Calculated properties

[r²SCAN] Ni2Al3 (P-3m1), free-standing 0.42 nm thick (10-10) film, 4 atomic layers, both faces Al-terminated (remark: this method missed its lab check on elements' work functions): Φ = 4.16 eV
[r2SCAN+rVV10] initially bare Ag(111), after adsorbing 3.5 S per nm², 0.86 nm² cell (remark: this method missed its lab check on level shifts): electron work function = 5.72 eV, Δφ vs. the unmodified surface = 1.22 eV
[RPBE//r2SCAN+rVV10] F-adsorbed Rh(111) (θ = 12.1 F/nm², initially adsorbate-free surface), 0.75 nm² cell (remark: a rebuilt layer, which a real surface needn't reach; r2SCAN+rVV10 missed its lab check on level shifts; r2SCAN+rVV10's magnetism here may be an artefact): electron work function = 6.33 eV, Δφ vs. the unmodified surface = 1.34 eV
[PBEsol on rescaled r2SCAN geometries] Ta2Si (ditantalum silicide) (I4/mcm), freestanding 1.17 nm (101) film, 18 atomic layers, both faces Ta-terminated and cut 0.34 Å above the next Si layer (remark: this method missed its lab check on elements' work functions): Φ = 4.09 eV
[rev-vdW-DF2//r2SCAN+rVV10] I-adsorbed Al(100) (θ = 3.1 I/nm², initially adsorbate-free surface), 1.27 nm² cell (remark: a rebuilt layer, which a real surface needn't reach; r2SCAN+rVV10 missed its lab check on level shifts): electron work function = 4.92 eV, Δφ vs. the unmodified surface = 0.48 eV
[RPBE//r2SCAN+rVV10] I-adsorbed Ir(100) (θ = 6.8 I/nm², initially adsorbate-free surface), 1.18 nm² cell (remark: r2SCAN+rVV10 missed its lab check on level shifts): electron work function = 4.32 eV, Δφ vs. the unmodified surface = -1.08 eV
[PBEsol on rescaled r2SCAN geometries] CoSi (cobalt monosilicide) (P213), freestanding 3.07 nm (100) film, 56 atomic layers, both faces Co/Si-terminated and cut 1.32 Å above the next Co/Si layer (remark: this method missed its lab check on elements' work functions): Φ = 4.75 eV
[RPBE//r2SCAN+rVV10] initially bare ZrN(100), after adsorbing 1.2 I per nm², 0.84 nm² cell: electron work function = 3.70 eV, Δφ vs. the unmodified surface = 1.57 eV
[RPBE on rescaled r2SCAN geometries] Pd2Al3 (P-3m1), free-standing 3.1 nm thick (0001) film, 30 atomic layers, both faces Al-terminated and cut 1.02 Å above the next Pd layer (remark: this method missed its lab check on elements' work functions): Φ = 4.22 eV
[RPBE on rescaled r2SCAN geometries] PtAl2 (platinum dialuminide) (Fm-3m), freestanding 3.15 nm (100) film, 21 atomic layers, both faces Al-terminated (remark: this method missed its lab check on elements' work functions): Φ = 3.89 eV
[r²SCAN] Os2Al3 (I4/mmm), freestanding [100]-oriented nanowire, 0.63 nm in diameter,, 7 atoms per repeat, as Al4Os3 (remark: this method missed its lab check on elements' work functions; magnetic here, unlike the bulk, perhaps spuriously): Φ = 4.06 eV
[r2SCAN+rVV10] C54-type TiSi2(001), clean and reconstructed, after I adsorption at 5.1 nm⁻², 1.57 nm² cell (remark: a rebuilt layer, which a real surface needn't reach): electron work function = 5.38 eV, Δφ vs. the unmodified surface = 0.88 eV
[r²SCAN] Al3Hf (I4/mmm), free-standing 1.49 nm diameter [100] nanowire, D022 structure, 40 atoms per repeat, as Al30Hf10 (remark: this method missed its lab check on elements' work functions; partly reconstructed from the ideal cut; magnetic here, unlike the bulk, perhaps spuriously): Φ = 3.90 eV
[RPBE on rescaled r2SCAN geometries] RhSi (rhodium monosilicide) (Pnma), freestanding 1.91 nm (001) film, 24 atomic layers, both faces Si-terminated and cut 0.93 Å above the next Rh layer (remark: this method missed its lab check on elements' work functions): Φ = 4.63 eV
[r²SCAN] HfN (hafnium mononitride) (Fm-3m), freestanding 1.8 nm (100) film, 8 atomic layers (remark: this method missed its lab check on elements' work functions): Φ = 2.10 eV
[r²SCAN] Cu3Al (Pmmn), freestanding 0.64 nm (010) film, with the a axis shorter than b, 5 atomic layers, both faces Al/Cu-terminated (remark: this method missed its lab check on elements' work functions): Φ = 4.53 eV